First-principles data

## Ni5Pt3 (0001) surface (R-3m)
DFT-r2SCAN results
surface energy γ: 1.31 J m-2

## CaN2W (0001) surface (P63/mmc)
DFT-r2SCAN results
surface energy γ: 1.92 J m-2

## MgGeO3 (R3c), (11-26) surface
DFT-r2SCAN results
surface energy γ: 1.44 J m-2

## Gd3HMgO5 (131) surface (Cmc21)
DFT-r2SCAN results
remark: may be polar
surface energy γ: 1.28 J m-2

## Ge2Os5Ti3 (11-20) surface (R-3m)
DFT-r2SCAN results
surface energy γ: 2.63 J m-2

## GeNi3Pt3Si2 (20-21) surface (P-62m), spin-restricted
DFT-r2SCAN results
surface energy γ: 1.58 J m-2

## perovskite DyGaO3 (100) surface
DFT-r2SCAN results
surface energy γ: 1.48 J m-2

## AuSeTl (021) surface (Cmcm)
DFT-r2SCAN results
surface energy γ: 0.20 J m-2

## Bi2MgO6Ti (02-21) surface (R3)
DFT-r2SCAN results
remark: perhaps lowered by a distortion
surface energy γ: 0.92 J m-2

## Li2Pd2Be (Pm), (10-1) surface
DFT-r2SCAN results
surface energy γ: 0.88 J m-2

## KO3W (11-21) surface (P63/mmc)
DFT-r2SCAN results
surface energy γ: 0.80 J m-2

## Pd5Tl3 (22-1) surface (C2/c)
DFT-r2SCAN results
surface energy γ: 0.98 J m-2